DFT results

| Compound | Space group | System | Functional | Theoretical band gap [eV] | observed |
|---|---|---|---|---|---|
| Sc2PdCu | P4/mmm | (110) surface, 9.2 Å film | r²SCAN+SOC | 0.00 | - |
| Zr2TiSnO8 | C222 | - | HSE06 | 4.95 | - |
| CaO3(100) surface | Aea2 | 11.3 Å film | BEEF-vdW | 2.55 | - |
| UNi2 | P63/mmc | (10-10) surface, 8.4 Å film | PBEsol | 0.00 | bulk UNi2 (hexagonal Laves, P63/mmc): band gap = 0 eV (a metal, no gap) |
| CoNiCu | P4mm | (110) surface, 5.2 Å film | HISS | 0.00 | - |
| BPt2Yb | P6222 | - | HSE06 | 0.00 | - |
| Au2Cu8Si(100) surface | C2/m | 19.0 Å film | LDA | 0.00 | - |
| Eu | P63/mmc | (0001) surface, 12.2 Å film | HSE06 | 0.00 | bulk Eu (phase not stated): band gap = 0 eV (metallic, no gap) |
| TiCuAl | P-6m2 | (11-20) surface, 8.4 Å film | PBEsol | 0.00 | - |
| ordered Cd0.5Hg0.5Se0.5Te0.5(11-20) surface | R3m | 8.9 Å film | BEEF-vdW | 0.90 | - |
| Co3Mn(0001) surface | R-3m | 3.9 Å film | HSE06 | 0.00 | - |
| ScSe4Y4(110) surface | I4/m | 6.2 Å film | HSE06 | 0.00 | - |
| GeMg2PtSr(100) surface | I4mm | 4.4 Å film | HSE06 | 0.00 | - |
| Co5Ir3Mo8 | Fmm2 | - | PBEsol | 0.00 | - |
| ordered K1.25Li0.75O | P-43m | - | TPSSh | 3.10 | - |
| Co2NiPd2(11-20) surface | R3m | 3.9 Å film | HSE06 | 0.00 | - |